Simulation summary

Within HSE06, Ta$_2$AlYO$_8$ (space group P2) is found to have a theoretical lowest direct band-gap energy E$_{dir}$ of 5.478 eV and an optical transition energy (median) of 10.23 eV.
Within HSEsol, InCdSbSe (space group R3m) is found to have a theoretical lowest direct band-gap energy E$_{dir}$ of 0.311 eV.
Sn$_2$BiScCa$_2$O$_9$ (space group Cmmm) was studied in HSE06, where its theoretical lowest direct band-gap energy E$_{dir}$ equals 3.859 eV and its optical transition energy (median) equals 7.827 eV.
Zr2N2BrI (space group Pmm2) was studied in rev-vdW-DF2, where its theoretical lowest direct band-gap energy E$_{dir}$ equals 1.363 eV.